DFT results

Cu3Sn2O5 (copper tin oxide) (space group P1); r2SCAN+rVV10; mass density 7.11 g/cm3; energy relative to competing phases 61 meV atom⁻¹; cohesive energy of the solid 4.63 eV per atom; electronic DOS g(EF) 0.07 per eV per atom
LiHoCdP2 (lithium holmium cadmium phosphide) (space group P4/nmm); r2SCAN meta-GGA; E_form -0.93 eV per atom
Ti5C2S (space group Cmcm); r2SCAN meta-GGA; E_form -1.02 eV per atom
Li3CaTeI3 (space group Pm); r2SCAN meta-GGA; E_form -1.47 eV per atom
LaCu5Si (lanthanum copper silicide) (space group Pnma); r2SCAN meta-GGA; E_form -0.17 eV per atom
Co-Ni compound CoNi4 (space group R-3m); r2SCAN meta-GGA; E_form 0.00 eV per atom
Na2AgCr2O8 (sodium silver chromium oxide) (space group P21/c); r2SCAN+U; mean atomic volume 14.5 Å3/atom
Mn3O4 (manganese oxide) (space group Pbcm); r2SCAN+U; E_form -2.02 eV per atom [experiment: Mn3O4 (I41/amd): formation enthalpy = -1387 kJ/mol (298 K)]
V2O5 (vanadium oxide) (space group C2/m); r2SCAN+rVV10; E_form -2.36 eV per atom [experiment: V2O5 (orthorhombic, Pmmn): formation enthalpy = -1551 kJ/mol (298 K)]
MgGe(OH)6 (space group P-1); HSE06+D3; total magnetic moment per atom 0.00 μB/atom
Ba7Mo4Tc4O24 (space group P-43m); r2SCAN meta-GGA; bulk modulus 188 GPa
ZrO2 (zirconium oxide) (space group C2/m); HSE06 hybrid DFT; theoretical electronic band gap 6.13 eV [experiment: ZrO2 (phase not stated): band gap = 5.8 eV]
Zr11VO24 (zirconium vanadium oxide) (space group P1); a test of r2SCAN+U's magnetic order (no splitting calculated) (remark: not an altermagnet); mean AM spin splitting at the HSE06 level 0.000 eV
DyMn4Si2 (dysprosium manganese silicide) (space group P42/mnm); r2SCAN meta-GGA; modulus of elasticity in shear 66 GPa; Young's modulus E 155 GPa
GdBrCl (space group R3m); r2SCAN+rVV10 (remark: the magnetic order is undecided); largest atom-resolved magnetic moment 7.30 Bohr magnetons; magnetisation μ0M 1.12 T; energy of the lowest non-ferromagnetic order relative to the ferromagnetic state 0.0 meV per magnetic atom
AlB2-type CrB2 (space group P6/mmm), double counting: fixed, bands: r2scan, kelvin: 600; r2SCAN+DMFT at 600 K with a fixed double counting; smaller of the magnetic-ion shares of the valence and conduction band edge states in DMFT, taken as 0 when no gap exists or a wide band sets it 0.00 %
Mn2F3 (manganese fluoride) (space group F-43m); HSE06 hybrid DFT; theoretical Eg^dir 3.59 eV; mass density 2.70 g/cm3; energy relative to competing phases 265 meV atom⁻¹
Ni2Cu9P4 (nickel copper phosphide) (space group I4/m), without spin polarization; r2SCAN+rVV10; E_form -0.06 eV per atom
SiB2CS2 (space group R3m), scheme: MBD, parts: layers; HSE06+TS (on r2SCAN+rVV10's structures); exfoliation energy per unit area (HSE06+TS-vdW) 25.8 meV/Å²
Ba2MgO3 (barium magnesium oxide) (space group C2/c); r2SCAN meta-GGA; modulus of elasticity in shear 36 GPa; Young's modulus E 94 GPa
LuAl3O6 (lutetium aluminum oxide) (space group Pnma); r2SCAN meta-GGA; E_form -3.42 eV per atom
Cu2AuSn (space group Pmmn), (101) surface; DFT (PBEsol); work function φ 4.40 eV
Cr3GaC (chromium gallium carbide) (space group Pm-3m); r2SCAN meta-GGA; mean atomic volume 12.3 Å3/atom
Tc2ZnSi3 (space group P4/nmm); r2SCAN meta-GGA; modulus of elasticity in shear 123 GPa; Young's modulus E 304 GPa